{"compound": "a-W3SiN", "method": "r2SCAN meta-GGA", "remark": "a learned potential made the glass; this method failed its lab check", "total thermal conductivity κ_tot at T = 300 K [W m⁻¹ K⁻¹]": 3.71, "κ_e at 300 K [W m⁻¹ K⁻¹]": 3.23, "vibrational contribution to the thermal conductivity at 300 K [W m⁻¹ K⁻¹]": 0.48}
{"compound": "amorphous Ta71Ni18Ti11", "method": "r2SCAN meta-GGA", "remark": "a learned potential made the glass; this method failed its lab check", "total thermal conductivity κ_tot at T = 300 K [W m⁻¹ K⁻¹]": 5.33, "κ_e at 300 K [W m⁻¹ K⁻¹]": 4.84, "vibrational contribution to the thermal conductivity at 300 K [W m⁻¹ K⁻¹]": 0.49}